DFT results

compound; symmetry; case; functional; r2SCAN rms vibrational amplitude of C per Cartesian direction at 298 K [Å]
orthorhombic V2TiC2; Immm, No. 71; element: C; r2SCAN, harmonic; 0.058
Zr6C5; C2/m; element: C; r2SCAN, harmonic; 0.062
Ti6C5; C2/m; element: C; r2SCAN, harmonic; 0.058